Simulation summary

We ran MS-PBEl on YMnRuGe₂ [I4̄m2, #119] (remark: doubtful: it includes the strain energy of another functional's geometry) and found that its E_f is -0.68 eV/atom.

We ran MACE-MPA-0 (machine-learned potential) on Ag4Cd2Sn2SOTe6 [Cm] and found that its E_f is -0.32 eV/atom.

We ran DFT-LDA on C₁₄H₁₀In₂Cl₄O₄ [P1̄, #2] (remark: doubtful: it includes the strain energy of another functional's geometry) and found that its E_f is -0.49 eV/atom.

When InGa₅N₃As₃ [Pmm2, #25] is calculated with r2SCAN meta-GGA, the E_f is -0.28 eV/atom.